Computed values

* β-Si3N4(0001) with 6.0 NH2 and 6.0 NH per nm², N atom (in C2H9N2Si; bonded to 2 C and Si) of the adsorbed product of the step N-SiH(NMe2)2* + NH3 → N-SiH(NH2)(NMe2)* + HNMe2 (earlier: SiH(NMe2)3 binds at N-H and loses NMe2 as HNMe2), coverage 0.67 per nm²: HSE06 ΔSCF on r2SCAN+rVV10 geometries (remark: its lab check passed, but had no case like this; the product may have lower forms) binding energy E_b of the nitrogen 1s level with respect to the vacuum level of the surface without adsorbates (calibrated to one measured line) 402.63 eV, N 1s BE shift from the substrate signal 2.19 eV
* O-precovered Ru(0001) (0.25 ML, hcp sites, 2×2), N atom (in C6H14NSi; bonded to 2 C and Si) of reacted SiH3(NiPr2) (split into C6H14NSi (on O and Ru) and 3 × H (on Ru)), coverage 0.99 per nm²: PBEsol ΔSCF on r2SCAN+rVV10 geometries (remark: its lab check passed, but had no case like this; other products may be lower) Fermi-referenced N 1s XPS binding energy calibrated to a single measured peak 397.79 eV
* OH-terminated amorphous SiO2 (4.1 OH nm⁻²), N atom (in C8H25N4Sn; bonded to 2 C and Sn; one of 2 alike) of reacted Sn(NMe2)4 (turned into C8H25N4Sn (with H from the slab, on O)), coverage 0.69 per nm²: PBEsol ΔSCF on r2SCAN+rVV10 geometries (remark: its lab check passed, but had no case like this; one small patch, and a learned potential made the glass; the surface is metastable, as it has a lower form; other products may be lower) binding energy E_b of the nitrogen 1s level with respect to the vacuum level of the surface without adsorbates (calibrated to one measured line) 403.36 eV